First-principles data

Formula & Space group & System & Theory & Result \\
\hline
LuGeSi & Cmcm, #63 & - & HSE06 hybrid DFT & lowest ω_opt(Γ) (< 0 if imaginary) 83.10 cm^-1 \\
TaRuCo2 & P4/mmm, #123 & uniaxial [100] strain of +2.4% & BEEF-vdW & lowest ω_opt(Γ) (< 0 if imaginary) 136.4 cm^-1 \\
GaBN2 & P3m1, #156 & -1% (0001) biaxial strain & DFT (PBEsol) & lowest ω_opt(Γ) (< 0 if imaginary) 261.4 cm^-1; average high-frequency dielectric constant 5.465; zero-frequency electronic refractive index (directional average) 2.338; birefringence n∥ − n⊥ relative to the optic axis 0.111 \\
C18H10O2 & P21/c & - & rVV10 & lowest ω_opt(Γ) (< 0 if imaginary) 26.40 cm^-1 \\
YSeS & Cm & - & MACE-MPA-0 (machine-learned potential) & lowest ω_opt(Γ) (< 0 if imaginary) 64.53 cm^-1 \\
Y3Cu4As4 & Immm & - & PET-OMat-S (machine-learned potential) & lowest ω_opt(Γ) (< 0 if imaginary) 31.72 cm^-1 \\
LiInPb2O6 & P-31m, #162 & - & MACE-MPA-0 (machine-learned potential) & lowest ω_opt(Γ) (< 0 if imaginary) 47.37 cm^-1 \\
Ca2LaPt2PdPb3 & Amm2, #38 & - & DFT (PBEsol) & lowest ω_opt(Γ) (< 0 if imaginary) 59.83 cm^-1 \\
Ta2Pd3Au4 & C2/m, #12 & - & PET-MAD-S 1.6 (machine-learned potential) & lowest ω_opt(Γ) (< 0 if imaginary) 60.76 cm^-1 \\
Ni2PdIn4 & R-3m, #166 & - & DFT (PBEsol) & lowest ω_opt(Γ) (< 0 if imaginary) 85.44 cm^-1 \\
Sn3Cd3Se5Te & P3m1, #156 & - & MACE-MPA-0 (machine-learned potential) & lowest ω_opt(Γ) (< 0 if imaginary) 19.58 cm^-1 \\
Lu2ScAlO6 & C2/m, #12 & uniaxial [010] strain of +1.5% & r2SCAN meta-GGA & lowest ω_opt(Γ) (< 0 if imaginary) -56.26 cm^-1; average high-frequency dielectric constant 4.149; zero-frequency electronic refractive index (directional average) 2.037 \\